Q: What does DFT-HSE06 give for FeInO4 (I41md) (on the lattice of FeAlO4)?
A: The theoretical direct band gap is 2.036 eV and the largest atomic spin magnetic moment is 2.307 μB.

Task: estimate the DFT-r2SCAN result for TaNbPd (P4/nmm) (biaxial ε_∥ = -3%, (001) plane).
Answer: near-Fermi-level density of states (DOS, window half-width ≈ 0.2 eV) 0.677 states/eV per atom, E_strained − E_unstrained 28.62 meV atom⁻¹ and mean in-plane stress (negative in compression) -9.152 GPa

Task: estimate the DFT (LDA) result for TaRu2 (P6422) (at 6 gigapascals).
Answer: near-Fermi-level density of states (DOS, window half-width ≈ 0.2 eV) 1.181 states/eV per atom

Q: What does DFT-r2SCAN give for YAg2Ga2 (I4/mmm) (at 2.5 GPa)?
A: The near-Fermi-level density of states (DOS, window half-width ≈ 0.2 eV) is 0.471 states/eV per atom.